[r2SCAN+rVV10 shifted to the HSE06 gap] NaTlHg₂Cl₈ in P1̄, No. 2: real part of the refractive index at 589 nm with the electric field 38° off the b axis = 1.91, 589 nm refractive index along an indicatrix axis inclined at 45° to a = 2.04, 589 nm refractive index for polarization 43° off the c-axis = 2.11